At the HSE06+D3 level, Pt3HfSe8 (space group C2/m, No. 12) shows a mean spacing of the layers of 6.020 Å.
At the vdW-DF-cx level, Sn4AuPd2 (space group R-3m, No. 166) (remark: doubtful: it includes the strain energy of another functional's geometry) shows a formation energy of -0.4 eV per atom.